First-principles data

We ran r²SCAN+D3 with independent particles and HSE06's gap, where absorption reaches 1 per μm on HfTi2N3Br3 (Pmmn) (gap: HSE06, wavelength: 589, thickness: 500) and found that its photon energy at which the absorption coefficient reaches 1 μm⁻¹ is 1.52 eV.